{"formula": "Zr3CN2", "sg": "P-3m1", "case": "(10-10) slab, 5.6 Å thick film", "xc": "PET-OMAD-S (machine-learned potential)", "surface energy per unit area [J/m^2]": 3.00}
{"formula": "Nb2AlN3", "sg": "C2/m", "case": "(100) surface, 4.7 Å film", "xc": "PBEsol", "surface energy per unit area [J/m^2]": 3.05}
{"formula": "LaPtGe", "sg": "I4_1md", "case": "(110) slab, 7.5 Å thick film", "xc": "r²SCAN+SOC", "remark": "doubtful: it includes the strain energy of another functional's geometry", "surface energy per unit area [J/m^2]": 1.12}
{"formula": "Ga2Al3P3As2", "sg": "Imm2", "case": "(100) slab, 5.9 Å thick film", "xc": "LDA", "remark": "doubtful: it includes the strain energy of another functional's geometry", "surface energy per unit area [J/m^2]": 1.03}
{"formula": "WSnO4", "sg": "Cmmm", "case": "(100) slab, 3.4 Å thick film", "xc": "PBEsol", "surface energy per unit area [J/m^2]": 1.70}
{"formula": "wurtzite ZnTe", "case": "(11-20) slab, 8.6 Å thick film", "xc": "PET-OMAD-S+D3(BJ) (machine-learned potential)", "surface energy per unit area [J/m^2]": 0.54, "experiment": "ZnTe (F-43m): surface energy 0.56 J/m² ((110) face, fracture energy, fracture experiments)"}
{"formula": "ZnSiN2", "sg": "R3m", "case": "(11-20) surface, 9.2 Å film", "xc": "PET-MAD-S 1.6+D3(BJ) (machine-learned potential)", "surface energy per unit area [J/m^2]": 1.46}
{"formula": "NaCl-type CsBr", "case": "(001) slab, 7.2 Å thick film", "xc": "r2SCAN", "remark": "doubtful: it includes the strain energy of another functional's geometry", "surface energy per unit area [J/m^2]": 0.09}